ordered PtS0.75Se0.75Te0.5 in Cm, 2D sheet, 2 ML by r²SCAN+D3(BJ) → nearest-neighbor distance averaged over all atoms 2.489 angstrom, out-of-plane distance between the outermost atoms 18.80 angstrom, average layer-to-layer distance 10.61 angstrom
C49-TiSi2, Ga atom occupying a Si lattice site (12-fold site), substituted fraction x = 1/36 by MS-PBEl → density of states within about 0.4 eV of the Fermi energy 0.263 states/eV per atom
Sr2Ag2Ge in C2/c, (010) surface, 11.9 Å film by DFT (r2SCAN) → surface energy σ 0.74 J/m^2
Ca2Zn7Ga in P-4m2 by DFT (r2SCAN) → density of states within about 0.4 eV of the Fermi energy 0.406 states/eV per atom
Ag2ZnSiS4 in Pc, Se atom occupying a S lattice site (site 2 of 4), substituted fraction x = 1/16 by DFT (r2SCAN) → substitutional energy 0.35 eV
CrPd12Sn3 in P4/mmm, In atom occupying a Sn lattice site (site 1 of 2), substituted fraction x = 1/6 by DFT-PBEsol → density of states within about 0.4 eV of the Fermi energy 0.686 states/eV per atom, spin polarization P close to the Fermi level 31.12 %, net μ_spin per cell 5.111 μB, largest local spin magnetic moment μ_spin 2.788 μB
Sr2Au3Zn4Al in C222, Ga substituting for Au (5-fold site), 1 in 9 by PET-MAD-S 1.6 (machine-learned potential) (remark: doubtful: the cells may differ in a second way, such as a distortion that only some of them made, so their differences needn't come from the stated change) → substitutional energy 0.49 eV
NpNi2Ge2 in I4/mmm, (100) surface, 8.0 Å film by DFT (r2SCAN) (remark: not the ground state) → total magnetic moment per atom 0.81 μ_B/atom